Simulation summary

| Formula | Symmetry | Case | Method | Result |
|---|---|---|---|---|
| NbW2Pt2Al4 | C222, No. 21 | at p = 2 GPa | r2SCAN meta-GGA | lattice constant a 4.749 Å; lattice constant b 8.461 Å; lattice constant c 6.887 Å; density 11.51 g/cm³; mean distance to the nearest neighbour 2.630 Å; shortest distance from Al to its first shell of neighbours 2.591 Å |
| Ta11Mo | Immm, No. 71 | - | DFT (PBEsol) | elastic Debye temperature 264.8 K |